The point defect Rb_Cs (14-fold site) in tetragonal Cs3PtH5 [P4/mbm, #127] (1 of 12 replaced) was studied in rSCAN (remark: doubtful: it includes the strain energy of another functional's geometry), where its substitutional energy equals 0.16 eV. Within vdW-DF3-opt2, the (11-20) face of rhombohedral PdGaO2 [R-3m, #166] (7.3 Å thick layer) is found to have a work function of 4.77 eV. Within r²SCAN, the (001) face of tetragonal CaLaSe2 [I41/amd, #141] (11.9 Å thick layer) (remark: doubtful: the k-mesh, or the interpolation on it, may be too coarse) is found to have a DOS within ~0.2 eV of EF of 0.353 states/eV per atom. The neutral point defect V_P in monoclinic CuZnP2O7 [C2, #5] (calculated in a cell of 33 atoms) was studied in AM05, where its net spin magnetisation per cell equals 5.959 μB and its max. atomic spin moment ms equals 1.476 μB. The (001) face of tetragonal SrPd4Si2 [P42/mnm, #136] (7.5 Å thick layer) was studied in r²SCAN+SOC (remark: doubtful: it includes the strain energy of another functional's geometry), where its surface energy equals 1.38 J m-2. A 2D sheet of SiBiTe3 was studied in sX-LDA, where its calculated largest energy gap near the Fermi level equals 1.646 eV and its calculated ε(lowest unoccupied) − ε(highest occupied) equals 1.646 eV. The neutral point defect V_Ga (site 6 of 6) in rhombohedral Ga6AlPAs6 [R3m, #160] (pure-element reservoirs, 42-atom supercell) was studied in HSE (remark: doubtful: it includes the strain energy of another functional's geometry), where its ΔEf equals 4.24 eV. Within LDA, orthorhombic LaZn2In [Pmma, #51] (remark: doubtful: it includes the strain energy of another functional's geometry) is found to have an E_f of -0.39 eV/atom. Within HSE, a 2D sheet of SnTiNb2S8 is found to have a DOS within ~0.4 eV of EF of 0.281 states/eV per atom. The (100) face of tetragonal YNiSiN [P4/nmm, #129] (9.0 Å thick layer) was studied in mBEEF, where its work function equals 3.68 eV. monoclinic Cd2Si2SbAs3 [C2, #5] was studied in r²SCAN, where its hole conductivity effective mass (directional harmonic mean) equals 0.129 m_e, its isotropic shear modulus μ (Hill approximation) equals 31.80 GPa, its VRH Young's modulus equals 81.72 GPa, its enthalpy of mixing ΔH_mix from the I-42d end members CdSiAs2 and CdSiSb2 equals 16.22 meV atom⁻¹, its polycrystalline Poisson's ratio ν (Hill average) equals 0.285 and its vL (polycrystal) equals 4.548 km s⁻¹. The neutral point defect V_Ga (site 4 of 4) in monoclinic ScGa4Al3N8 [Cm, #8] (calculated in a cell of 32 atoms) was studied in M06-SX, where its calculated largest energy gap near the Fermi level equals 1.177 eV, its calculated ε(lowest unoccupied) − ε(highest occupied) equals 0.700 eV, its net spin magnetisation per cell equals 3 μB and its max. atomic spin moment ms equals 0.544 μB. The (010) surface of FeIr5 [Cm] (4.1 Å film) was studied in GGA-PBEsol, where its calculated E_gap equals 0.00 eV. Within optB88-vdW, the neutral point defect Se_Te in tetragonal Y2TeSe [P4mm, #99] (calculated in a cell of 32 atoms) is found to have a DOS within ~0.4 eV of EF of 0.536 states/eV per atom. Within HSEsol, hexagonal Al3N2As [P63mc, #186] is found to have a DOS within ~0.4 eV of EF of 0.067 states/eV per atom. tetragonal Ba3In2O4S2 [I4/mmm, #139] was studied in HSE, where its atomic volume equals 20.0 A^3/atom. The point defect Ti_Bi in orthorhombic LaBiAl2O6 [Imm2, #44] (1 of 4 replaced) was studied in r²SCAN, where its calculated ε(lowest unoccupied) − ε(highest occupied) equals 1.086 eV. Ga substituting for Ge in Mg2AgGeTe4 [I-42m] (1 in 5) was studied in r²SCAN, where its substitutional energy equals -1.51 eV. Within HSE, the (311) surface of Ag [Fm-3m] (8.6 Å film) (remark: doubtful: it includes the strain energy of another functional's geometry) is found to have a surface energy of 0.89 J m-2. In experiments on Ag (Fm-3m), the mean surface energy is 1.14 J/m² (crystal-vapor). orthorhombic Cu2CdSiTe4 [Fmm2, #42] was studied in GGA-PBEsol, where its atomic volume equals 27.2 A^3/atom. The (111) face of cubic Ti6Sn2O [Fm-3m, #225] (19.1 Å thick layer) was studied in BEEF-vdW (remark: doubtful: it includes the strain energy of another functional's geometry), where its surface energy equals 1.64 J m-2. The point defect Hg_Ga in hexagonal UCoGa [P-62m, #189] (x_Hg = 16.7%) was studied in GGA-PBEsol, where its DOS within ~0.4 eV of EF equals 1.545 states/eV per atom, its spin polarization near the Fermi level equals 39.51 %, its net spin magnetisation per cell equals 6.108 μB and its max. atomic spin moment ms equals 1.076 μB. Within PBEsol0, the neutral point defect F_i in orthorhombic KNa2P [Pmmn, #59] (calculated in a cell of 32 atoms) (remark: doubtful: a hybrid seldom loses a moment, so this one has probably kept a false state from its start) is found to have a calculated largest energy gap near the Fermi level of 0.788 eV, a calculated ε(lowest unoccupied) − ε(highest occupied) of 0.000 eV, a net spin magnetisation per cell of 0.000 μB and a max. atomic spin moment ms of 0.193 μB. monoclinic ZnWO4 [P21/c, #14] was studied in r²SCAN+rVV10, where its E_f equals -2.08 eV/atom. Experimentally, ZnWO4 (P2/c) has a formation enthalpy of -293 kcal/mol (298 K). orthorhombic Cs2PdAuO4 [Amm2, #38] was studied in r²SCAN, where its DOS within ~0.2 eV of EF equals 0.725 states/eV per atom. Within GGA-PBEsol, the point defect Sc_Ta in tetragonal Ta2Nb2Mn [I4/mmm, #139] (1 of 10 replaced) is found to have a DOS within ~0.4 eV of EF of 0.968 states/eV per atom. Within vdW-DF2, rhombohedral InAl3P2Sb2 [R3m, #160] is found to have a CBM effective mass of 0.10 m_e. The point defect Ti_V in monoclinic SrAgVO4 [P21/m, #11] (1 of 4 replaced) was studied in BEEF-vdW (remark: doubtful: it includes the strain energy of another functional's geometry), where its substitutional energy equals 0.60 eV. Within mBEEF, tetragonal Nb2Pd9Sb [P4/mmm, #123] is found to have a DOS within ~0.4 eV of EF of 0.621 states/eV per atom. The (010) face of orthorhombic Sn2Si3C4Ge [Imm2, #44] (6.9 Å thick layer) was studied in GGA-PBEsol, where its work function equals 4.84 eV. Within optPBE-vdW, the point defect Li_Pt in L10 CoPt (1 of 16 replaced) is found to have a DOS within ~0.4 eV of EF of 1.255 states/eV per atom, a spin polarization near the Fermi level of -61.12 %, a net spin magnetisation per cell of 35.05 μB and a max. atomic spin moment ms of 1.860 μB. The (110) face of cubic CaPdBi [F-43m, #216] (4.7 Å thick layer) was studied in r²SCAN, where its mean nearest-neighbour distance equals 2.726 angstrom, its separation of the film's two opposite outermost atomic planes equals 2.602 angstrom and its min. internuclear distance equals 2.720 angstrom.